First-principles data

## a-HfO<sub>2</sub> with a surface OH coverage of 6.7 per nm², reaction [C5H13O2Si]* + Ru(EtCp)2 → EtCp* + [C5H13O2Si]Ru(EtCp)* (Ru(EtCp)2 = bis(ethylcyclopentadienyl)ruthenium) at a full inhibitor layer of trimethoxy(propyl)silane (bound by Si(nPr)(OMe)3 + H* → SiC5H13O2* + CH4O; 2.5 per nm²), 10 Pa gas pressure, 1.19 nm² cell
transition-state theory on optB88-vdW//r2SCAN+rVV10 results
remark: not checked against measurements; from a constrained structure, not a true saddle; one patch of a glass that a learned potential made; the final products' energy is unknown; with estimated vibrations
log10(net TOF / s⁻¹) at 150 °C, without competing reactions: -51.0
log10(net TOF / s⁻¹) at 250 °C, without competing reactions: -41.6
log10(net TOF / s⁻¹) at 350 °C, without competing reactions: -35.2

## reaction MoF* + H* → Mo* + HF* on Si-terminated hexagonal MoSi2(10-11)
RPBE//rev-vdW-DF2 results
remark: this method puts whole depositions too far uphill
ΔE of reaction with adsorbates at infinite separation: 1.98 eV

## aqueous cleavage of the Hf-O bond of Hf(OH)3-OAl(OH)2(H2O) (a cluster model of doped or mixed HfO2) by H2O2 (keeping its O-O bond), 3 additional explicit water molecules, 1 M etchant, pathway in which the metal first binds the incoming group
r2SCAN-D4/SMD//B3LYP-D4 results
remark: this method missed its lab check; includes the metal's uptake of water; the metal may hold too few waters; forms with a further bridge, which can be much lower, were left out
ΔG<sub>RC</sub> relative to isolated reactants (T = 25 °C): -82.4 kJ mol⁻¹
Gibbs free energy change at 25 °C from the separated reactants to transition state 1 (Hf-O bond-forming step): -37.8 kJ mol⁻¹
G(first intermediate) − G(separated reactants) at 25 °C (intermediate with the bond intact and a new non-water group on the metal): -70.3 kJ mol⁻¹
TS2 free energy referenced to the free reactants (H-transfer step, T = 25 °C): -63.1 kJ mol⁻¹
ΔG(IM2) relative to isolated reactants (bond unbroken, new metal-bound group other than H₂O, T = 25 °C): -97.1 kJ mol⁻¹
G<sub>rel</sub> of TS3 (forming Hf···O bond, 3 H transfers, zero at separated reactants, 25 °C): -79.9 kJ mol⁻¹

## Y-for-Ta substitution in amorphous TaN, averaged over sites
r2SCAN meta-GGA results
remark: not checked against measurements; a learned potential made the glass; some hops don't start from their lowest state; sites were chosen for an easy hop of the host's atom
binding energy to a neighboring Ta vacancy (positive = attractive): 0.89 eV

## bare silicon (001) wafer surface, 2×1 reconstructed, reaction AsH3(g) → AsH2* + H* (dissociative adsorption) at facing atoms of two dimer rows (bare Si and bare Si), cell cross-section 2.36 nm² parallel to the surface
HSE06-D3(BJ)//r2SCAN+rVV10 results
remark: not checked against measurements; a state with two lone dangling bonds may have a lower, spin-polarized form
product energy referenced to the separated reactants: -2.32 eV

## Ti2SnC MAX phase in P63/mmc, (0001) top surface, current along [11-20], single crystal with fully diffuse surfaces
r2SCAN + a Boltzmann size-effect model results
remark: not checked against measurements; its bulk resistivity comes from a calculation that missed its lab check
295 K resistivity of a square nanowire, 5 nm × 5 nm cross-section: 26.3 μΩ-cm
295 K resistivity of a square nanowire, 10 nm × 10 nm cross-section: 18.5 μΩ-cm
295 K resistivity of a square nanowire, 20 nm × 20 nm cross-section: 14.6 μΩ-cm

## reaction HF* → F* + H* on Mo/N-terminated β-Mo2N(001)
optB88-vdW//rev-vdW-DF2 results
remark: the same calculation in rev-vdW-DF2 missed its lab check
activation energy (E<sub>a</sub>) relative to the adsorbed reactant state: 0.07 eV
E<sub>TS</sub> relative to the gas-phase reactant: -0.42 eV

## interstitial O in amorphous InGaZnO4 of low density (5.53 g/cm³)
HSE06 (relaxed in HSE06) results
remark: a learned potential made the glass; not checked against measurements, and a related check on crystals missed
standard deviation over sites of the effective correlation energy U: 0.45 eV

## ZrSi in Cmcm, interstitial Si
r2SCAN + transition-state theory with r2SCAN vibrations results
remark: this method missed its lab check on diffusion in compounds; a lower path may exist
base-10 logarithm of the b-axis defect diffusivity in cm²/s at 300 °C: -23.4

## hcp Ru in P6<sub>3</sub>/mmc, vacancy-mediated rhenium diffusion on the ruthenium sublattice, path: the lowest for long-range travel
RPBE results
remark: a rival form or path lies close; the same calculation in PBEsol missed its lab check
lowest eigenvalue of the saddle-point elastic dipole tensor relative to the orientation-averaged ground state (positive for lattice expansion): 1.0 eV
middle principal value of the elastic dipole difference between the transition state and the orientational average of the ground state, positive for expansion: 1.6 eV
ΔP<sub>max</sub>, largest principal elastic dipole of the transition state after subtracting the orientation-averaged ground-state dipole (positive for dilatation of the crystal): 13.0 eV

## zinc blende AlN with Ga on 33.3% of the cation sites, stress-free, one quasi-random Al32Ga16N48 cell
r2SCAN+rVV10 results
effective number of nearest neighbors of Al: 4.0
average bond length l<sub>av</sub> of Al: 1.890 Å
effective number of nearest neighbors of Ga: 4.0
average bond length l<sub>av</sub> of Ga: 1.944 Å
effective number of nearest neighbors of N: 4.0
average bond length l<sub>av</sub> of N: 1.906 Å

## Co-doped monoclinic ZrO<sub>2</sub> (P21/c) with Co on 3.12% of cation sites and charge-compensating vacancies on 1.56% of O sites, 0 GPa, Zr<sub>31</sub>CoO<sub>63</sub> quasirandom supercell, single configuration
r2SCAN meta-GGA results
remark: not checked against measurements
relative energy with respect to the ferroelectric Pca2_1 phase: -51.6 meV per formula unit

## [Fe(C<sub>3</sub>H<sub>11</sub>N<sub>2</sub>)(OH)(H<sub>2</sub>O)<sub>4</sub>]³⁺(aq), octahedral, sextet, ligand bound by 1 amine N, protonated at amine N; ligand, in any protonation state: 1,3-diaminopropane
B3LYP-D4/C-PCM with no outer waters results
bond length r(O-H) at the H bearing the most positive charge: 0.972 Å
vibrational zero-point energy: 704.1 kJ mol⁻¹
co-ordination number of the iron centre: 6

## Al2Ti in Cmmm, interstitial Al, Al-Al dumbbell on Al's site, oriented about ⟨001⟩, with the a axis shorter than b
PBEsol + dilute-defect thermodynamics results
remark: not checked against measurements
Arrhenius formation energy at 300 °C at exact stoichiometry: 3.96 eV
apparent defect formation energy at 300 °C, 0.2 at.% excess Al: 3.59 eV
apparent defect formation energy at 300 °C, 0.2 at.% excess Ti: 4.33 eV

## aqueous equilibrium [VOF3(H2O)]⁻ + F⁻ ⇌ [VOF4(H2O)]²⁻
r2SCAN-D4/SMD//B3LYP-D4 with 12 explicit outer waters results
remark: the same calculation in ωB97M-V/SMD missed its lab check; the method's mean absolute error on like measurements is 1.9 log units
log10 of the complex formation constant at 25 °C: 2.1

## amorphous InZnO_x (In/Zn = 1/1), Zn atom (bonded to 4 O; 2.59 Å from the defect) at interstitial H (charge -1; as H on metal; nearest metals In at 1.8 Å, Zn at 2.3 Å, Zn at 2.6 Å, Zn at 2.7 Å and In at 3.2 Å)
LAK on r2SCAN geometries results
remark: such values missed their lab check; a learned potential made the glass; usually not the lowest form at this charge
C_Q(⁶⁷Zn): -20.5 MHz